Relaxed structures from a DFT study of the In vacancy at the In core of the 90° Shockley partial in InP (F-43m)

They can include metastable forms and reference structures, such as a clean host or a free molecule. Learned potentials proposed many of the starting structures, and made any amorphous part.

The defect in the dipole's cell (In287P288, charge +3), relaxed in r2SCAN:
575
Lattice="20.4103 -20.5032 0.021 22.9027 20.5032 -0.0398 0 0 16.707" pbc="T T T"
P 16.284 -14.088 0.015
In 18.703 -13.235 0.012
P 11.42 -10.671 0.031
P 18.678 -10.673 0.012
In 13.843 -9.799 0.012
In 21.092 -9.817 0.005
P 21.141 -7.258 0.007
P 28.31 -7.257 -0.002
In 16.341 -6.4 0.011
In 23.55 -6.389 0
In 30.71 -6.42 0.018
In 8.994 -6.342 0.031
P 30.789 -3.855 0.006
P 37.707 -3.925 -0.002
P 16.478 -3.84 0.009
P 23.691 -3.829 -0.004
P 8.949 -3.715 0.034
In 11.457 -3.238 0.024
In 3.982 -2.988 0.009
In 18.929 -2.984 0.004
P 19.259 -0.439 0.016
P 36.886 2.938 -0.004
P 22.035 2.989 -0.013
In 24.463 3.869 -0.015
P 17.391 6.391 -0.01
P 24.588 6.426 -0.008
P 31.879 6.36 0.041
In 34.306 7.242 -0.001
In 19.792 7.258 -0.014
In 27.013 7.274 0
P 19.826 9.812 -0.002
P 27.064 9.843 -0.004
In 15.049 10.632 0.021
In 22.225 10.684 -0.012
In 29.486 10.7 0.013
P 22.188 13.245 -0.015
P 29.479 13.284 -0.005
In 17.401 14.03 -0.007
In 24.592 14.1 -0.019
P 24.477 16.66 -0.034
In 19.653 17.497 -0.03
In 14.222 0.481 0.121
In 31.861 3.778 0.112
P 15.015 13.178 0.082
In 8.677 0.494 0.158
In 33.194 -3.081 0.288
P 33.944 -0.609 0.903
In 11.46 0.444 1.137
P 36.019 -0.626 1.744
P 11.435 2.965 1.897
P 30.04 -0.49 2.003
In 25.351 0.45 1.99
In 40.881 0.451 2.038
In 6.766 3.919 2.006
In 13.769 3.929 2.003
In 9.088 7.255 1.989
P 22.894 20.067 2.037
P 17.639 -17.504 2.092
In 20.045 -16.643 2.094
P 19.917 -14.09 2.097
P 27.094 -14.051 2.068
In 15.03 -13.269 2.105
In 22.317 -13.23 2.089
P 15.037 -10.684 2.105
P 22.288 -10.676 2.09
P 29.464 -10.705 2.057
In 31.866 -9.893 2.073
In 10.21 -9.79 2.123
In 17.466 -9.827 2.104
In 24.683 -9.805 2.085
P 31.852 -7.359 2.084
P 17.52 -7.257 2.11
P 24.723 -7.254 2.085
P 10.235 -7.191 2.119
In 12.685 -6.373 2.103
In 19.95 -6.403 2.097
In 27.124 -6.41 2.079
P 27.228 -3.854 2.073
P 5.237 -3.832 2.109
P 12.792 -3.767 2.109
P 20.093 -3.842 2.103
In 36.524 -3.14 2.102
In 22.52 -2.965 2.081
In 29.625 -3.032 2.09
In 15.303 -2.946 2.09
P 7.192 -0.422 2.072
P 15.635 -0.415 2.089
P 22.896 -0.421 2.057
In 4.723 0.444 2.072
In 18.083 0.429 2.099
P 4.413 2.99 2.073
P 18.432 2.97 2.068
P 25.683 2.995 2.059
In 35.546 3.716 2.083
In 20.846 3.847 2.07
In 28.145 3.823 2.071
P 35.508 6.316 2.075
P 20.973 6.402 2.076
P 28.23 6.392 2.081
P 13.826 6.456 2.054
In 30.667 7.229 2.133
In 16.233 7.26 2.079
In 23.381 7.274 2.078
P 16.243 9.802 2.105
P 23.427 9.834 2.079
P 30.7 9.817 2.102
In 18.635 10.662 2.088
In 25.839 10.688 2.082
P 18.594 13.215 2.091
P 25.815 13.253 2.073
In 20.98 14.088 2.075
In 28.227 14.106 2.086
P 20.857 16.646 2.059
In 23.242 17.515 2.051
In 34.233 -6.535 2.217
In 7.65 -2.956 2.173
P 33.031 2.887 2.251
P 34.174 -3.998 2.409
In 32.348 0.418 2.646
P 11.876 -0.328 3.824
In 28.812 0.429 4.036
In 37.106 0.43 3.994
In 10.351 3.896 3.994
In 28.261 -9.866 4.142
P 26.418 -0.432 4.127
P 39.598 -0.431 4.06
P 14.863 2.986 4.104
In 39.298 3.843 4.135
In 24.47 3.853 4.147
P 10.265 6.434 4.09
In 12.654 7.293 4.141
P 24.459 16.651 4.145
In 19.654 17.53 4.135
P 21.243 -17.517 4.183
In 23.628 -16.642 4.177
P 16.278 -14.098 4.19
P 23.512 -14.095 4.178
In 18.698 -13.244 4.185
In 25.895 -13.224 4.162
P 11.419 -10.688 4.206
P 18.679 -10.683 4.187
P 25.86 -10.682 4.168
In 13.838 -9.8 4.197
In 21.092 -9.825 4.18
P 21.141 -7.267 4.181
P 28.257 -7.327 4.162
P 13.881 -7.211 4.206
In 30.669 -6.584 4.177
In 16.327 -6.375 4.199
In 23.547 -6.394 4.172
In 9.015 -6.307 4.213
P 30.646 -4.063 4.161
P 37.719 -3.898 4.203
P 16.434 -3.807 4.215
P 23.683 -3.839 4.168
P 9.039 -3.695 4.215
In 3.956 -2.998 4.189
In 18.901 -2.969 4.187
In 26.09 -2.98 4.159
In 11.542 -2.857 4.183
P 3.588 -0.446 4.175
P 19.243 -0.424 4.201
In 1.162 0.439 4.159
In 14.437 0.445 4.151
In 21.704 0.44 4.157
In 7.85 0.651 4.2
P 29.342 2.949 4.182
P 22.04 2.986 4.15
P 36.859 2.974 4.152
P 7.929 3.136 4.15
In 17.278 3.835 4.156
P 31.872 6.348 4.246
P 17.388 6.39 4.17
P 24.592 6.415 4.158
In 34.304 7.223 4.17
In 19.79 7.252 4.166
In 27.016 7.269 4.165
P 12.644 9.826 4.159
P 19.826 9.807 4.172
P 27.067 9.84 4.166
In 15.055 10.62 4.201
In 22.222 10.678 4.169
In 29.489 10.705 4.184
P 22.183 13.238 4.163
P 29.496 13.29 4.169
In 17.404 14.049 4.184
In 24.584 14.091 4.16
In 31.842 3.767 4.334
P 15.035 13.157 4.258
In 32.932 -3.117 4.488
P 32.249 -0.628 5.127
P 30.166 -0.626 5.946
P 36.142 -0.494 6.141
In 11.298 0.644 6.051
P 29.46 -10.668 6.235
In 29.588 -3.122 6.236
P 22.883 -0.423 6.247
In 40.846 0.44 6.156
In 25.309 0.463 6.237
P 4.404 2.99 6.247
P 18.449 2.978 6.242
P 25.659 3.005 6.246
P 11.44 3.133 6.172
In 20.866 3.845 6.24
In 13.869 3.929 6.226
In 28.107 3.851 6.241
P 13.836 6.461 6.229
In 9.075 7.298 6.178
In 23.393 7.269 6.248
P 25.809 13.246 6.248
In 20.985 14.102 6.249
P 20.855 16.662 6.228
In 23.242 17.526 6.232
P 22.892 20.079 6.207
P 17.616 -17.512 6.267
In 20.03 -16.654 6.27
P 19.91 -14.099 6.275
P 27.092 -14.04 6.259
In 15.072 -13.224 6.285
In 22.312 -13.239 6.269
P 15.054 -10.652 6.288
P 22.284 -10.684 6.269
In 31.864 -9.858 6.272
In 10.212 -9.793 6.295
In 17.482 -9.815 6.276
In 24.68 -9.817 6.256
P 17.533 -7.252 6.276
P 24.713 -7.266 6.261
P 31.855 -7.323 6.29
P 10.229 -7.198 6.299
In 19.958 -6.399 6.269
In 27.117 -6.443 6.254
In 12.661 -6.316 6.29
P 27.193 -3.891 6.257
P 5.219 -3.842 6.276
P 20.1 -3.842 6.264
P 12.728 -3.717 6.295
In 7.64 -2.996 6.28
In 22.524 -2.968 6.257
In 36.522 -3.042 6.276
In 15.233 -2.905 6.307
P 7.142 -0.444 6.324
P 15.507 -0.35 6.348
In 4.689 0.443 6.282
In 18.014 0.444 6.279
In 35.643 3.842 6.283
In 6.749 3.933 6.27
P 20.985 6.404 6.251
P 28.217 6.411 6.262
P 35.557 6.404 6.262
In 16.243 7.275 6.262
In 30.652 7.253 6.311
P 16.249 9.815 6.291
P 23.431 9.83 6.255
P 30.695 9.83 6.278
In 18.645 10.663 6.261
In 25.843 10.68 6.255
P 18.606 13.212 6.264
In 28.221 14.094 6.253
In 34.248 -6.517 6.361
P 33.219 2.942 6.432
P 34.203 -3.974 6.482
In 33.853 0.466 6.819
P 10.536 -0.491 8.146
In 29.105 0.44 8.187
In 37.382 0.407 8.177
In 25.897 -13.184 8.344
P 25.882 -10.641 8.344
In 28.285 -9.805 8.326
P 28.312 -7.255 8.345
P 16.467 -3.827 8.35
P 23.692 -3.827 8.346
In 11.303 -2.974 8.315
In 26.101 -2.953 8.337
P 19.264 -0.431 8.33
P 26.607 -0.421 8.251
P 39.781 -0.442 8.293
In 21.696 0.448 8.321
P 7.947 3.046 8.326
P 22.042 2.992 8.334
P 29.376 2.981 8.309
P 15.005 3.116 8.328
In 17.385 3.92 8.343
In 24.467 3.867 8.335
In 39.304 3.853 8.333
In 10.285 4.002 8.27
P 24.585 6.422 8.344
P 10.259 6.518 8.28
P 17.442 6.457 8.348
In 12.67 7.302 8.318
In 19.837 7.296 8.344
P 12.659 9.831 8.33
In 22.244 10.703 8.344
P 29.444 13.244 8.35
P 22.197 13.262 8.34
In 17.409 14.042 8.349
In 24.6 14.111 8.339
P 24.48 16.672 8.322
In 19.661 17.504 8.327
P 21.243 -17.518 8.357
In 23.627 -16.645 8.361
P 16.287 -14.09 8.374
P 23.523 -14.092 8.354
In 18.706 -13.236 8.368
P 11.418 -10.67 8.389
P 18.682 -10.675 8.366
In 13.836 -9.783 8.377
In 21.095 -9.817 8.359
P 21.144 -7.257 8.359
P 13.88 -7.195 8.372
In 8.951 -6.392 8.389
In 16.331 -6.387 8.36
In 23.552 -6.387 8.35
In 30.713 -6.42 8.369
P 30.791 -3.855 8.359
P 37.713 -3.915 8.354
P 8.872 -3.824 8.396
In 3.984 -2.983 8.376
In 18.92 -2.974 8.352
P 3.642 -0.428 8.422
In 1.176 0.437 8.354
In 8.206 0.513 8.438
P 36.889 2.94 8.352
P 31.878 6.359 8.396
In 34.304 7.244 8.354
In 27.008 7.263 8.354
P 19.847 9.845 8.353
P 27.05 9.827 8.351
In 15.058 10.655 8.38
In 29.469 10.673 8.368
P 15.02 13.198 8.438
In 14.521 0.613 8.546
In 31.859 3.777 8.466
In 33.196 -3.08 8.641
P 33.943 -0.607 9.257
In 12.04 0.681 9.828
P 36.018 -0.622 10.098
In 25.351 0.452 10.339
P 11.427 3.114 10.318
P 17.649 -17.503 10.449
P 27.088 -14.038 10.422
In 22.325 -13.233 10.446
P 22.294 -10.677 10.443
P 29.454 -10.647 10.421
In 31.868 -9.875 10.437
In 24.689 -9.805 10.435
P 24.725 -7.253 10.436
P 31.855 -7.343 10.443
In 19.95 -6.398 10.446
In 27.126 -6.409 10.429
In 12.666 -6.259 10.436
P 27.228 -3.853 10.424
P 20.094 -3.835 10.446
P 12.742 -3.644 10.386
In 22.521 -2.959 10.43
In 29.626 -3.031 10.442
In 15.291 -2.926 10.428
P 30.037 -0.488 10.356
P 22.896 -0.414 10.401
In 40.905 0.454 10.401
P 4.403 2.981 10.427
P 18.492 2.985 10.43
P 25.685 2.998 10.413
In 35.547 3.719 10.437
In 28.147 3.825 10.425
In 6.739 3.93 10.388
In 20.89 3.863 10.432
In 13.799 3.998 10.371
P 35.509 6.32 10.43
P 20.997 6.418 10.435
P 28.233 6.395 10.436
P 13.851 6.516 10.419
In 9.059 7.328 10.369
In 16.262 7.295 10.435
In 23.4 7.288 10.436
P 23.439 9.848 10.436
In 18.651 10.682 10.443
In 25.85 10.703 10.438
P 18.604 13.232 10.447
P 25.826 13.27 10.431
In 20.991 14.101 10.433
In 28.239 14.13 10.44
P 20.869 16.658 10.417
In 23.256 17.524 10.415
P 22.928 20.077 10.415
In 20.057 -16.645 10.454
P 19.925 -14.092 10.451
In 15.03 -13.264 10.46
P 15.039 -10.678 10.459
In 10.216 -9.773 10.48
In 17.468 -9.822 10.454
P 17.521 -7.252 10.455
P 10.242 -7.175 10.473
P 5.251 -3.803 10.473
In 36.527 -3.135 10.457
In 7.664 -2.907 10.506
P 15.815 -0.426 10.498
In 4.853 0.45 10.521
In 18.215 0.435 10.475
In 30.67 7.235 10.489
P 16.258 9.833 10.462
P 30.706 9.822 10.457
In 34.237 -6.526 10.575
P 33.03 2.889 10.605
P 7.348 -0.345 10.66
P 34.176 -3.99 10.766
In 32.345 0.42 10.999
P 12.104 -0.195 12.293
In 37.105 0.433 12.344
P 39.595 -0.43 12.405
In 28.81 0.432 12.39
P 14.913 2.994 12.434
In 10.256 4.014 12.387
P 21.256 -17.516 12.544
In 23.644 -16.648 12.547
P 16.282 -14.097 12.54
P 23.516 -14.098 12.536
In 18.702 -13.241 12.536
In 25.895 -13.218 12.523
P 18.682 -10.68 12.537
P 25.858 -10.676 12.525
In 13.835 -9.774 12.54
In 21.096 -9.823 12.531
In 28.252 -9.843 12.514
P 21.142 -7.263 12.53
P 28.254 -7.309 12.523
P 13.876 -7.175 12.523
In 30.668 -6.576 12.536
In 16.332 -6.372 12.546
In 23.549 -6.392 12.524
P 30.645 -4.056 12.517
P 16.445 -3.808 12.546
P 23.682 -3.836 12.519
In 18.912 -2.965 12.535
In 26.09 -2.978 12.512
In 11.555 -2.763 12.503
P 26.414 -0.429 12.481
In 1.222 0.444 12.536
In 21.752 0.445 12.529
P 22.061 2.993 12.52
P 29.343 2.952 12.537
P 36.862 2.976 12.504
P 7.89 3.158 12.502
In 39.302 3.844 12.487
In 17.311 3.851 12.502
In 24.486 3.862 12.508
P 17.402 6.401 12.522
P 24.604 6.425 12.518
P 10.263 6.529 12.456
In 34.306 7.232 12.525
In 12.666 7.316 12.509
In 19.803 7.263 12.522
In 27.026 7.282 12.521
P 12.652 9.845 12.522
P 19.834 9.817 12.528
P 27.079 9.855 12.522
In 22.231 10.689 12.525
In 29.5 10.728 12.534
P 22.195 13.248 12.521
P 29.518 13.318 12.521
In 17.408 14.053 12.542
In 24.597 14.106 12.519
P 24.481 16.666 12.507
In 19.657 17.532 12.491
P 11.422 -10.677 12.561
In 9.035 -6.259 12.557
P 37.721 -3.895 12.558
P 9.065 -3.639 12.563
In 3.98 -2.974 12.559
P 3.667 -0.421 12.593
P 19.309 -0.428 12.593
In 14.621 0.449 12.567
P 31.874 6.354 12.601
In 15.063 10.629 12.561
P 15.039 13.165 12.616
In 31.842 3.771 12.688
In 32.931 -3.112 12.843
In 8.466 0.712 12.787
P 32.246 -0.625 13.481
P 10.875 0.673 13.923
P 30.164 -0.623 14.3
P 11.349 2.838 14.354
P 36.137 -0.495 14.489
In 40.837 0.441 14.498
In 13.773 3.784 14.535
P 22.876 20.073 14.537
P 17.617 -17.51 14.619
In 20.033 -16.652 14.624
P 19.909 -14.096 14.628
P 27.089 -14.027 14.623
In 15.073 -13.221 14.63
In 22.313 -13.238 14.623
P 22.282 -10.682 14.623
P 29.458 -10.65 14.604
P 15.055 -10.648 14.624
In 31.864 -9.855 14.633
In 10.218 -9.777 14.649
In 17.485 -9.815 14.626
In 24.678 -9.815 14.614
P 17.534 -7.252 14.625
P 24.71 -7.264 14.616
P 31.854 -7.321 14.648
P 10.242 -7.172 14.645
In 19.961 -6.4 14.621
In 27.113 -6.438 14.617
In 12.68 -6.316 14.622
P 27.19 -3.886 14.614
P 5.271 -3.81 14.636
P 20.102 -3.843 14.617
P 12.768 -3.681 14.606
In 29.585 -3.118 14.591
In 22.527 -2.968 14.612
In 36.519 -3.042 14.629
In 7.674 -2.874 14.615
P 22.899 -0.425 14.626
In 25.321 0.465 14.602
P 4.419 2.988 14.616
P 18.445 2.975 14.6
P 25.667 3.008 14.608
In 20.863 3.847 14.602
In 35.643 3.843 14.635
In 6.758 3.943 14.624
In 28.113 3.857 14.598
P 13.793 6.348 14.571
P 20.985 6.404 14.608
P 28.224 6.419 14.618
P 35.559 6.405 14.613
In 16.198 7.215 14.61
In 9.065 7.321 14.554
In 23.394 7.275 14.605
P 16.23 9.768 14.643
P 23.439 9.837 14.61
P 30.702 9.845 14.63
In 18.626 10.638 14.615
In 25.852 10.695 14.61
P 18.598 13.192 14.618
P 25.832 13.262 14.604
In 20.977 14.091 14.603
In 28.246 14.127 14.603
P 20.852 16.653 14.582
In 23.239 17.521 14.585
In 34.247 -6.516 14.718
In 15.292 -2.909 14.652
In 18.057 0.439 14.661
In 4.853 0.453 14.69
In 30.657 7.264 14.665
P 34.2 -3.974 14.837
P 15.568 -0.371 14.765
P 7.316 -0.35 14.808
P 33.22 2.944 14.785
In 33.85 0.467 15.172
In 29.11 0.441 16.544
In 37.375 0.405 16.525
In 10.273 3.878 16.545
P 26.614 -0.422 16.614
P 39.77 -0.448 16.634
P 10.278 6.418 16.592
P 21.242 -17.514 16.712
In 23.631 -16.643 16.711
P 23.518 -14.089 16.71
In 25.893 -13.183 16.702
P 25.879 -10.64 16.704
In 28.283 -9.808 16.696
P 13.889 -7.212 16.707
In 26.1 -2.952 16.695
P 3.579 -0.444 16.703
In 1.136 0.438 16.681
In 21.693 0.444 16.695
P 7.928 2.986 16.669
P 14.888 2.977 16.656
P 29.379 2.981 16.664
In 17.285 3.842 16.682
In 39.3 3.855 16.682
In 12.666 7.259 16.653
P 12.654 9.792 16.677
